DFT results

1. I-42d ZnGeAs2(100)/I-42d ZnSiAs2(100) interface, lattice match 3: r2SCAN+rVV10 interfacial dipole step Δ_dip -0.62 eV
2. P21212 Pd7Se4(100) on P-421m BaSe3(001): r2SCAN+rVV10 interface dipole (ID) -0.28 eV
3. P-62m TaN(11-20)/Pm-3m BaZrO3(100) interface: r2SCAN+rVV10 interface dipole (ID) 1.25 eV
4. 2D heterostructure WTeSe/Bi2Se3: r2SCAN+rVV10 (remark: unreliable, as it has next to no gap) interfacial dipole shift -0.10 eV
5. Im-3m Ta(100)/P3_221 SiO2(01-11) interface: r2SCAN+rVV10 interface dipole (ID) -0.06 eV
6. I4/mcm W5Si3(110)/P3_221 SiO2(01-11) interface: r2SCAN+rVV10 interface dipole (ID) -0.91 eV
7. I-42d ZnSnSb2(100)/F-43m AgI(100) interface, lattice match 2: r2SCAN+rVV10 interfacial dipole step Δ_dip -0.34 eV